monoclinic CuInTeS (Cc) by HSE => net magnetic moment 0.00 μB/atom
cubic lanthanum telluride (La₄Te₃) (I-43d), (310) surface plane by r²SCAN => surface energy 0.73 J/m2
tetragonal Li₂CaSiO₄ (I-42m) by r²SCAN => static dielectric constant 9.2
cubic platinum bismuth antimonide (PtBiSb) (P2₁3), (110) surface plane by r²SCAN => surface energy 0.86 J/m2